Calculated properties

## a-Al2O3 with a surface OH coverage of 7.2 per nm², reaction [C5H9O2]* + Mo(CO)6 → [C5H9O2]Mo(CO)5* + CO at a full inhibitor layer of pivalic acid (bound by tBuCOOH + OH* → C5H9O2* + H2O; 3.6 per nm²), less one molecule per cell,, lateral cell area: 1.11 nm²
r2SCAN+rVV10 results
remark: one patch of a glass that a learned potential made; the slab has a lower form
Mo–O distance of the forming or breaking bond in the activated complex: 2.68 Å
Mo–C distance of the forming or breaking bond in the activated complex: 2.91 Å

## hydroxylated monoclinic ZrO2(-111), with 4.5 bridging OH per nm², reaction [C5H7O2]* + MoO2Cl2 → Cl* + [C5H7O2]MoO2Cl* at a full inhibitor layer of acetylacetone (enol) (bound by Hacac + OH* → C5H7O2* + H2O; 3.0 per nm²), less one molecule per cell,, 1.33 nm² cell
r2SCAN+rVV10 results
remark: the reference layer relaxed to a lower form
Mo–O distance of the forming or breaking bond in the activated complex: 2.13 Å
Cl–Zr distance of the forming or breaking bond in the activated complex: 2.60 Å
Mo–Cl distance of the forming or breaking bond in the activated complex: 3.11 Å